First-principles data

formula & space group & theory & result \\
\hline
InZr2S4 & P2/m & r²SCAN+rVV10 & stiffness coefficient c$_{11}$ 108 GPa; stiffness coefficient c$_{12}$ 28.3 GPa; stiffness coefficient c$_{13}$ 11.5 GPa; stiffness coefficient c$_{22}$ 108 GPa; stiffness coefficient c$_{23}$ 11.9 GPa; stiffness coefficient c$_{33}$ 53.1 GPa \\
La3NiFeS7 & P63 & DFT (r2SCAN) & stiffness coefficient c$_{11}$ 107 GPa; stiffness coefficient c$_{12}$ 36.1 GPa; stiffness coefficient c$_{13}$ 47.6 GPa; stiffness coefficient c$_{33}$ 52.0 GPa; stiffness coefficient c$_{44}$ 31.9 GPa \\
monoclinic intermetallic Sc$_3$ZnGa$_3$ & #12 & DFT (r2SCAN) & stiffness coefficient c$_{11}$ 163 GPa; stiffness coefficient c$_{12}$ 54.9 GPa; stiffness coefficient c$_{13}$ 45.3 GPa; stiffness coefficient c$_{22}$ 151 GPa; stiffness coefficient c$_{23}$ 58.7 GPa; stiffness coefficient c$_{33}$ 152 GPa \\
ZnCrSnF6 & Cc & r²SCAN+U & stiffness coefficient c$_{46}$ 9.7 GPa \\